Simulation summary

formula	symmetry	case	functional	remark	result
HF + Sn(OH)3(OSiF3) reaction yielding SiF4 + Sn(OH)4 in water	-	undissociated molecules at 1 mol/L in pure water, no explicit solvent	LC-ωPBE-D3(BJ)/SMD//B3LYP-D4	checked against only a few measurements; the continuum hydrates HF too weakly	Gibbs free energy of reaction at 25 °C -6.0 kJ/mol
bare RuAl (110) substrate	-	C atom (bonded to H and 2 C, and to Al and Ru of the surface; one of 2 alike) of intact adsorbed RuCp2, coverage 1.00 per nm²	r2SCAN+rVV10	partly dissociated, with a bond stretched by over 18%; at best metastable, as a reacted form is lower	C–H bond length 1.09 Å; shortest C–C bond 1.45 Å; upper end of the C–C bond-length range 1.55 Å; d(C–Al_surf) 2.19 Å; d(C–Ru_surf) 2.29 Å; height above the topmost non-hydrogen atom of the adsorbate-free surface 1.8 Å
α-quartz silicon dioxide	-	P_Si–H_i pair, net spin 1 μB at charge +1 and 0 μB at charge 0, in a metastable form at charge 0	HSE	it has rearranged away from the named sites; one charge is never the lowest (negative U); such energies were too low in their lab check	photon energy of vertical emission on electron capture at charge +1, if radiative 3.04 eV; E_abs for electron photoemission to the conduction band from q = 0 (vertical) 6.86 eV; photon energy of vertical emission on hole capture at charge 0, if radiative 0.97 eV; Franck-Condon photoionization energy for hole release from charge +1 4.78 eV
a bilayer of ZrSSe (S-Zr-Se from the bottom) on ZrSSe (Se-Zr-S from the bottom) in AcB AcB stacking	-	sites lettered from the bottom, anions in capitals	optB86b-vdW	not checked against measurements	VB edge position relative to E_vac on the upper side -5.946 eV; E_CBM w.r.t. the vacuum above the top surface -5.395 eV
added Sb atom in a-La2O3	-	charge +5, mean over cells' lowest sites	r²SCAN	a learned potential made the glass; charge or spin leaves the guest in some cells; an electronic state is unsure	Bader charge on the Sb atom 2.60 e; N↑ − N↓ 0.7 Bohr magnetons
wurtzite ZnO	P63mc	Ag on Zn's site next to Li on Zn's site, charge -1, spin 1/2, about Cs symmetry, nucleus: Li with 4 O at 1.92 to 2.09 Å, part of the defect, 2.87 Å from the atom with the most spin	r2SCAN on HSE06 geometries	-	⁷Li isotropic hyperfine coupling constant -1.21 MHz; lithium-7 axial hyperfine parameter (A∥ − a_iso)/2 0.93 MHz; nuclear quadrupole coupling constant of lithium-7 -0.10 MHz; net unpaired spin inside the atomic Voronoi polyhedron 0.002 electrons
gas-phase dissociative electron attachment e⁻ + SiMe2(OtBu) → SiMe(OtBu) + CH3⁻	-	-	CCSD(T)//ωB97X-D3(BJ)	not checked against measurements	thermodynamic energy threshold E_thr at 0 K 2.12 eV
amorphous In-Ga-O with In:Ga = 1:2	-	In atom (neighbours O at 2.09, 2.14, 2.14, 2.17 and 2.26 Å; nearest metal Ga at 3.07 Å; 6.3 Å from the defect) at an O vacancy holding one H (charge 0; as H on metal; the missing O was bonded to 2 In and 2 Ga; nearest metals Ga at 1.8 Å, In at 2.0 Å, In at 2.3 Å, Ga at 2.5 Å and Ga at 3.7 Å)	LAK on r2SCAN geometries	not checked against measurements; a learned potential made the glass; it may ionize in a larger cell; the isotropic part lacks core polarization; this form is never the stable one in HSE06	A_iso(¹¹⁵In) 43.6 MHz; ¹¹⁵In A-tensor principal value (smallest by absolute value) 42.7 MHz; principal value of A(¹¹⁵In) with the second-largest magnitude 43.3 MHz; ¹¹⁵In hyperfine interaction along the principal axis of strongest coupling 44.9 MHz